Computed values

[DFT (r2SCAN)] SnCoTm (Pnma, orthorhombic): nearest neighbours (Co–Sn) = 2.62 Å, nearest neighbours (Tm–Co) = 2.91 Å
[DFT (r2SCAN)] GaAg10Mg6 (P-31m, trigonal): plasma frequency = 6.55 eV, rms Fermi velocity = 9.81 ×10⁵ m/s, resistivity times mean free path = 11.9 ×10⁻¹⁶ Ω m², lowest plasma frequency = 6.52 eV, highest plasma frequency = 6.56 eV, resistivity times mean free path along best axis = 11.8 ×10⁻¹⁶ Ω m²
[hybrid DFT (HSE06)] Nd10S19 (P42/n, tetragonal) (remark: 4f levels left out): theoretical least direct gap = 1.19 eV
[DFT (r2SCAN)] BiZnSr2N (P4/mmm, tetragonal): quadrupole coupling size (Zn) = 42.4 MHz, highest NQR line (Zn) = 12.7 MHz, field gradient Vzz (Bi) = 8.52 ×10²¹ V/m², field gradient's asymmetry (Bi) = 0.00, quadrupole coupling size (Bi) = 86.9 MHz, highest NQR line (Bi) = 14.5 MHz
[r2SCAN+U shifted to the HSE06 gap] CoZnMgF6 (P-31c, trigonal): refractive index at 589 nm (across c) = 1.51, refractive index at 589 nm (along c) = 1.48
[DFT (r2SCAN)] PdIr5W2 (Amm2, orthorhombic): resistivity times mean free path along worst axis = 15.9 ×10⁻¹⁶ Ω m²
[r2SCAN+rVV10] Eu2Rb2SbAs (P4mm, tetragonal): hole mass (in the ab plane) = 41 m_e
[DFT (r2SCAN)] Sn2GeSi (I-42d, tetragonal): formation energy = 0.09 eV/atom
[r2SCAN+rVV10] Ac2NTeF (I-4m2, tetragonal): volume = 24.7 Å³/atom
[r2SCAN+rVV10] Bi3IrBa (Pmn21, orthorhombic): electrons per atom (filled shells, Ba 5p) = 6.0, band centre from the Fermi level (filled shells, Ba 5p) = -13.97 eV, electrons per atom (filled shells, Ir 5d) = 8.3, band centre from the Fermi level (filled shells, Ir 5d) = -2.65 eV, electrons per atom (filled shells, Bi 6s) = 1.8, band centre from the Fermi level (filled shells, Bi 6s) = -11.13 eV
[DFT (r2SCAN)] Zn5Pt2Mg (Immm, orthorhombic): unscreened plasma energy of free electrons = 6.13 eV, least unscreened plasma energy over polarisations = 4.98 eV, lowest plasmon = 13.11 eV, plasmonic quality −ε1/ε2 at 633 nm = 0.83, sunlight absorbed by an opaque piece = 29 %, daylight through a 10 nm film = 29 %
[r2SCAN+rVV10] MnC6O2N6H8 (C2/m, monoclinic): largest spin moment within a sphere = 4.20 μB
[DFT (r2SCAN)] Pt2ScSi2 (C2/m, monoclinic): colour CIELAB (L*) = 75, colour CIELAB (a*) = 1, colour CIELAB (b*) = 5, colour CIELAB (C*) = 5
[DFT (r2SCAN)] Mn4Cu3GdO12 (Im-3, cubic), 155Gd Mössbauer resonance: isomer shift against a source in SmPd3 (Gd) = 0.64 mm/s, quadrupole coupling (Gd) = 0.00 mm/s
[DFT (r2SCAN)] Sc4HfNi5 (P4/mmm): reflectance (450 nm) = 37 %, reflectance (550 nm) = 34 %, reflectance (633 nm) = 35 %, reflectance (650 nm) = 37 %
[r2SCAN+rVV10] NbCs2Br4F2 (C2/m, monoclinic): electron density of states mass = 12 m_e, effective density of conduction states at 300 K = 1e+21 per cm³, distance to the next conduction band of its spin = 0.00 eV, hole mass = 35 m_e, hole density of states mass = 12 m_e, effective density of valence states at 300 K = 9.8e+20 per cm³
[DFT (r2SCAN)] garnet-type Zn3Ca3Te2O12: quadrupole coupling size (O) = 6.90 MHz, highest NQR line (O) = 2.02 MHz
[DFT (r2SCAN)] VLi4N3 (Ibca, orthorhombic): r2SCAN gap without the coupling = 2.26 eV
[DFT (r2SCAN)] AlAuMgCa (Amm2, orthorhombic): resistivity times mean free path along worst axis = 23.7 ×10⁻¹⁶ Ω m²
[DFT (r2SCAN)] AuCu2Pd2 (C2/m, monoclinic): formation energy = -0.11 eV/atom
[hybrid DFT (HSE06)] ZnAg3Na3F8 (R-3m, rhombohedral): theoretical band gap = 3.76 eV
[DFT (r2SCAN)] Ga2Au3Sr (C2/m, monoclinic): nearest neighbours (Au–Ga) = 2.51 Å, nearest neighbours (Sr–Au) = 3.29 Å, nearest neighbours (Sr–Ga) = 3.30 Å
[DFT (r2SCAN)] Al6AuLa (P4/mmm, tetragonal): field gradient Vzz (La) = 7.26 ×10²¹ V/m², field gradient's asymmetry (La) = 0.00, quadrupole coupling size (La) = 36.1 MHz, highest NQR line (La) = 7.74 MHz
[DFT (r2SCAN)] Y6TeS12 (R-3, rhombohedral): states at Fermi level with spin-orbit coupling = 0.14 per eV per atom